Simulation summary

[r²SCAN+rVV10] Cs2ThCl6 (space group #225): total magnetic moment per atom = 0.0 μB/atom
[hybrid DFT (HSE06)] Zn3BeTe4 (space group I-42m): total magnetic moment per atom = 0.0 μB/atom
[r²SCAN+rVV10] Zr2PTe2 (space group #164): total magnetic moment per atom = 0.0 μB/atom
[r²SCAN+rVV10] YHg2 (space group #191): total magnetic moment per atom = 0.1 μB/atom
[DFT (r2SCAN)] Hf2TaN4 (space group #139): total magnetic moment per atom = 0.0 μB/atom
[r²SCAN+rVV10] (BF3)2(PF3) (space group #156): total magnetic moment per atom = 0.0 μB/atom
[DFT (PBEsol)] sodium zinc phosphate (space group #82): total magnetic moment per atom = 0.0 μB/atom
[r²SCAN+U] Tl2NiMnO6 (space group #146) (remark: the magnetic order is undecided): total magnetic moment per atom = 0.1 μB/atom
[DFT (r2SCAN)] Sr2ThTe4 (space group #65): total magnetic moment per atom = 0.0 μB/atom
[r²SCAN+rVV10] RaBe2Cl6 (space group #1): total magnetic moment per atom = 0.0 μB/atom
[DFT (PBEsol)] ThScB4 (space group #191): total magnetic moment per atom = 0.0 μB/atom
[DFT (r2SCAN)] CaMgHg2 (space group #225): total magnetic moment per atom = 0.0 μB/atom
[DFT (r2SCAN)] KLiZnS2 (space group #156): total magnetic moment per atom = 0.0 μB/atom
[r²SCAN+rVV10] LaPSeS3 (space group I41cd): total magnetic moment per atom = 0.0 μB/atom
[r²SCAN+rVV10] Ta4PTe4 (space group #124): total magnetic moment per atom = 0.0 μB/atom
[DFT (r2SCAN)] Pa2CuSi3 (space group P-6m2): total magnetic moment per atom = 0.0 μB/atom
[DFT (r2SCAN)] Ba2Au4H (space group #187): total magnetic moment per atom = 0.0 μB/atom
[r²SCAN+rVV10] LiGaSnSe4 (space group #82): total magnetic moment per atom = 0.0 μB/atom
[r²SCAN+rVV10] phosphorus oxybromide (space group #160): total magnetic moment per atom = 0.0 μB/atom
[r²SCAN+rVV10] Bi2MgI2 (space group #164): total magnetic moment per atom = 0.0 μB/atom
[HSE06+D3] Bi2S2IBr (space group #11): total magnetic moment per atom = 0.0 μB/atom
[DFT (PBE)] KLiSn4Te5 (space group #82): total magnetic moment per atom = 0.0 μB/atom
[DFT (r2SCAN)] Rb2Na2Li2Te5 (space group #44): total magnetic moment per atom = 0.0 μB/atom
[DFT (PBEsol)] Au4HgTl2 (space group R-3m): total magnetic moment per atom = 0.0 μB/atom